Q: What does r²SCAN+rVV10 give for W(CO)6 adsorbed on the chlorine-terminated Si0.5Ge0.5(100) surface with a (2×1) dimer reconstruction and a single Cl on each dimer atom (molecularly adsorbed at 0.82 per nm²) (remark: one random arrangement of the alloy)?
A: The shortest nonbonded distance from O of the adsorbed species to Ge of the substrate surface is 3.30 Å and the maximum change in W–C bond length upon adsorption is -0.013 Å.